First-principles data

r²SCAN gives a (110)-oriented surface of Pd4P (palladium phosphide) [I41/a] (thickness t = 7.2 Å) an average nearest-neighbour interatomic distance of 2.310 Å, a slab thickness d between the centres of the outermost atoms of 5.942 Å and a shortest interatomic distance d_min of 2.276 Å.